First-principles data

crystal, system, functional, remark, result
the reaction AlHCl* → AlH* + Cl* on Al-terminated γ-TiAl(110), -, optB88-vdW//rev-vdW-DF2, the same calculation in rev-vdW-DF2 missed its lab check, activation barrier from the adsorbed reactant 0.25 eV
amorphous Ta₂O₅ surface with an OH density of 4.7 nm⁻², "tricarbonyl(trimethylenemethane)ruthenium adsorbed on a full inhibitor layer of butanethiol (bound by BuSH + OH* → C4H9S* + H2O; 3.1 per nm²), less one molecule per cell,, in-plane cell area 1.27 nm²", rev-vdW-DF2//r²SCAN+rVV10, not checked against measurements; one patch of a glass that a learned potential made; the slab has a lower form, molecular adsorption energy (negative if bound) -0.90 eV